compound, system, method, Bader partial charge on the reacting Mo atom in the transition-state structure [e], Bader partial charge on the reacting C atom in the transition-state structure [e], Bader partial charge on the reacting H atom in the transition-state structure [e]
clean molybdenum (110) surface, "reaction Hf(NMe2)4 → C8H23HfN4* + H* (by C-H scission; Hf(NMe2)4 = tetrakis(dimethylamido)hafnium) at a full inhibitor layer of acetylacetone (enol) (bound by Hacac → C5H7O2* + ½ H2; 3.3 per nm²), A = 1.54 nm² per cell", r2SCAN+rVV10, 0.20, 0.53, -0.32